Crystal; Space group; Case; Theory; Surface energy [J/m2]
C5A3 (C5A3); -; (1 1 0) surface; DFT-r2SCAN; 1.29
Ba2MgSeO6 (1 1 1); Fm-3m; -; DFT-r2SCAN; 1.11
As2Se2S (1 0 0); C2/m; -; r²SCAN+rVV10; 0.19
TlMo3Te3; P63/m; (21-30) surface; DFT-PBEsol; 0.17